Simulation summary

When an O atom (bonded to 1 In, 1 Ga and 1 Zn; 2.66 Å from the defect) at an O vacancy holding one H (charge -1; as H on metal; the missing O was bonded to 2 In, 1 Ga and 1 Zn; nearest metals Zn at 1.9 Å, Ga at 2.0 Å, In at 2.6 Å, In at 2.8 Å and Ga at 3.2 Å) in InGaZnO4 in a low-density amorphous state at 5.53 g/cm³ is calculated with HSE06 on r2SCAN geometries (remark: such values missed their lab check; a learned potential made the glass; metals trap two of the electrons, and in HSE06 such forms are almost never as stable as charge +1), the ¹⁷O C_Q is 5.97 MHz.